| Crystal | Space group | Case | Method | Remark | E_f [eV] |
|---|---|---|---|---|---|
| CdZn2STe2 | C222 | Cu_{i}^0, 24-atom cell, from the pure elements | MACE-MPA-0+D3(BJ) (machine-learned potential) | - | 0.34 |
| Mg3Cu8Zn | Cm | V_{Cu}^0 (site 2 of 6), 36-atom cell, from the pure elements | HSE | doubtful: it includes the strain energy of another functional's geometry | 0.90 |
| YNiP | P63/mmc | Y_{Ni}^0, 36-atom cell, from the pure elements | MACE-MPA-0 (machine-learned potential) | - | 3.44 |
| Ba7Bi3O2 | I4/mmm | V_{Bi}^0 (12-fold site), 24-atom cell, from the pure elements | HSE | doubtful: it includes the strain energy of another functional's geometry | 4.36 |
| Ti3Nb2Al2C3 | R3m | V_{C}^0 (site 2 of 3), 40-atom cell, from the pure elements | r²SCAN | - | 2.59 |
| La2InSi2 | P4/mbm | V_{Si}^0, 30-atom cell, from the pure elements | GGA-PBEsol | - | 1.41 |
| BaCaBiBr | R-3m | V_{Bi}^0, 32-atom cell, from the pure elements | HSE | doubtful: it includes the strain energy of another functional's geometry | 3.92 |
| InCoSb | F-43m | V_{In}^0, 24-atom cell, from the pure elements | r²SCAN+rVV10 | - | 1.49 |
| In8PAs6Sb | Fmm2 | V_{In}^0 (next to 3 As and 1 Sb), 32-atom cell, from the pure elements | GGA-PBEsol | doubtful | 2.68 |
| Cs2LiYI6 | Fm-3m | V_{Y}^0, 40-atom cell, from the pure elements | r²SCAN | - | 9.31 |
| Cd3ZnSe3Te | R3m | neutral Se-on-Te antisite, 32-atom cell, from the pure elements | MACE-MPA-0 (machine-learned potential) | - | -0.45 |
| Fe3Co2Pt3Ni4 | Pm | V_{Ni}^0 (next to 2 Co, 4 Fe and 6 Ni), 24-atom cell, from the pure elements | GGA-PBEsol | - | 2.16 |
| Mn4SnSb3 | P-6m2 | Sb_{Mn}^0 (next to 2 Mn, 3 Sb and 3 Sn), 32-atom cell, from the pure elements | SevenNet-0 (machine-learned potential) | - | 0.73 |
| YRuAl11 | P-1 | N_{i}^0, 26-atom cell, from the pure elements | HSE | doubtful: it includes the strain energy of another functional's geometry | -1.81 |
| MgPtAs | F-43m | neutral Mg vacancy, 48-atom cell, from the pure elements | HSE | doubtful: it includes the strain energy of another functional's geometry | 1.39 |
| GeSi13 | P1 | Ge_{Si}^0 (site 7 of 7), 42-atom cell, Ge-rich | vdW-DF3-opt1 | doubtful: it includes the strain energy of another functional's geometry | 0.04 |